formula; space group; system; theory; result
LuI2; Fm-3m, cubic; -; PBEsol; formation energy -1.0 eV per atom
CuAlTe2; I-42d; +2.4% uniaxial strain along [110]; PBE; mean ε_trans -0.678 %
GeSiS4; I-4; -; r2SCAN; volume per atom 23 Å3/atom
Ga3B2N5; I-4m2, tetragonal; -; PET-OMat-S (machine-learned potential); "elastic constant C44 161.0 GPa; νH 0.242; empirical-model Hv 21.18 GPa; longitudinal sound speed in the polycrystalline material 8.701 km/s; isotropic aggregate VS 5.075 km/s; Debye temperature ΘD from the average sound velocity 800.6 K"